Calculated properties

r²SCAN with a full core hole run on amorphous InGaZnO4 (cooled at 270 K/ps), O atom (neighbours Zn at 1.97 Å (which has 4 O), Zn at 1.97 Å (4 O), Zn at 2.05 Å (4 O), In at 2.20 Å (6 O)), defect-free, quenched sample 4, 1 eV broadening, energy scale calibrated to ZnO's measured peak (remark: not checked against measurements; a learned potential made the glass) finished: O K-edge absorption intensity at the top of peak 1 of 3 (as a cross section) = 1.13 Mb, oxygen K-edge photoabsorption cross section at peak 2 of 3 = 0.40 Mb, O K-edge XAS peak height (absolute cross section, 3rd of 3 peaks) = 0.45 Mb